First-principles data

With DFT (PBEsol), we obtain for the (010) surface plane of PbBi (space group P2<sub>1</sub>/m) (13.4 Å thick layer) a workfunction of 3.98 eV.

With DFT (PBE), we obtain for the (100) surface plane of ZrNiSi<sub>2</sub> (space group Pmn2<sub>1</sub>) (7.7 Å thick layer) a workfunction of 4.01 eV.